AlPO₄ [I4̄], neutral Cu in an interstitial position (Cuᵢ), -1.5% biaxial strain in the (001) plane, 48-atom supercell by LDA → net spin moment of the cell 1 μB, largest spin moment on one atom 0.835 μB
B1 LiF, neutral vacant Li site (Va_Li), calculated in a cell of 54 atoms by r²SCAN → net spin moment of the cell 1 μB, largest spin moment on one atom 0.084 μB
HfZr₃O₈ [Pmm2], Sc on the Zr site (Sc_Zr) (site 2 of 2), 1/6 substitution by PBEsol (remark: doubtful) → net spin moment of the cell 0.188 μB, largest spin moment on one atom 0.018 μB
Ga₅AlN₆ [Cm], neutral vacant Ga site (Va_Ga) (site 4 of 5), calculated in a cell of 36 atoms by PBE+D4 → net spin moment of the cell 3 μB, largest spin moment on one atom 0.696 μB
B3 TiC, neutral native Ti interstitial (Tiᵢ), calculated in a cell of 54 atoms by optB86b-vdW (remark: doubtful: the moment doesn't fit the electron count, so bands are partly filled on this k-mesh) → net spin moment of the cell 2.224 μB, largest spin moment on one atom 0.434 μB
Ca3MnO4 [C2/m], Sc substituting for Ca (site 1 of 2), under +0.5% of biaxial strain in the (010) plane ({110} on the underlying cubic axes), 16.7% Sc by PBE → net spin moment of the cell 9 μB, largest spin moment on one atom 4.246 μB
Al₃PAs₂ [Imm2], neutral vacant Al site (Va_Al) (next to 3 As and 1 P), calculated in a cell of 30 atoms by r²SCAN (remark: doubtful: the moment doesn't fit the electron count, so bands are partly filled on this k-mesh) → net spin moment of the cell 1.255 μB, largest spin moment on one atom 0.276 μB
ecandrewsite (ZnTiO₃), Sb on the Ti site (Sb_Ti), 1/8 substitution by r²SCAN → net spin moment of the cell 1 μB, largest spin moment on one atom 0.157 μB
defect chalcopyrite CdGa₂Se₄, neutral vacant Ga site (Va_Ga) (site 1 of 2), calculated in a cell of 35 atoms by BLYP (remark: doubtful) → net spin moment of the cell 0.999 μB
PdNi [R-3m], In substituting for Pd, 25% In by TPSS (remark: doubtful) → net spin moment of the cell 2.449 μB
SnGe₃Si₂N₈ [Imm2], Al on the Si site (Al_Si), 1/4 substitution by PBE+D3(BJ) (remark: doubtful) → net spin moment of the cell 0.313 μB, largest spin moment on one atom 0.036 μB
Al₃GaN₄ [Pm3̄m], neutral vacant Ga site (Va_Ga), calculated in a cell of 32 atoms by PBEsol (remark: doubtful: the moment doesn't fit the electron count, so bands are partly filled on this k-mesh) → net spin moment of the cell 0.812 μB, largest spin moment on one atom 0.064 μB
Sc₂InN₃ [Immm], neutral vacant Sc site (Va_Sc), calculated in a cell of 30 atoms by LDA (remark: doubtful) → net spin moment of the cell 0.443 μB, largest spin moment on one atom 0.058 μB
CdAs2O6 [P-31m], neutral As vacancy, 27-atom cell by PBEsol+D3(BJ) → net spin moment of the cell 5.002 μB, largest spin moment on one atom 0.561 μB
Pb₂TiRuO₆ [I4/m], F on the O site (F_O) (site 1 of 2), 8.33% F-doped by HSEsol → net spin moment of the cell 3 μB, largest spin moment on one atom 1.077 μB
LiAlS₂ [P3m1], neutral vacant Al site (Va_Al), calculated in a cell of 36 atoms by B3LYP (remark: doubtful: differences from other cells or methods may come from unequal k-meshes, smearings or other settings) → net spin moment of the cell 3 μB, largest spin moment on one atom 0.683 μB
HfZrGe2O8 [I-4], neutral Ge vacancy (site 1 of 2), 24-atom cell by LDA → net spin moment of the cell 4 μB, largest spin moment on one atom 0.564 μB
B2 KCl [Pm3̄m], S on the Cl site (S_Cl), 1/16 substitution by LDA → net spin moment of the cell 1 μB
BiSbS₃, Sn on the Bi site (Sn_Bi) in a sheet, 1/4 substitution by PBEsol (remark: doubtful: the moment doesn't fit the electron count, so bands are partly filled on this k-mesh) → net spin moment of the cell 0.778 μB, largest spin moment on one atom 0.154 μB
GaF3 [R-3c], Hg substituting for Ga, 1 in 8 by mBJ → net spin moment of the cell 1 μB, largest spin moment on one atom 0.278 μB
A-type La₂O₃, Ce on the La site (Ce_La), 1/12 substitution by AM05+U → net spin moment of the cell 1 μB, largest spin moment on one atom 0.980 μB
M-YTaO4 [C2/c], neutral Ta vacancy, 24-atom cell by PBEsol → net spin moment of the cell 5 μB, largest spin moment on one atom 0.692 μB
ZrS₃ [P2₁/m], vanadium on the Zr site, doped with 12.5% vanadium and biaxially strained by +2% in the (001) plane by rVV10 → net spin moment of the cell 1 μB, largest spin moment on one atom 1.031 μB
Zr3Ge3N8 [C2], Al substituting for Ge (site 2 of 2), 1 in 6 by PBEsol → net spin moment of the cell 0.973 μB, largest spin moment on one atom 0.100 μB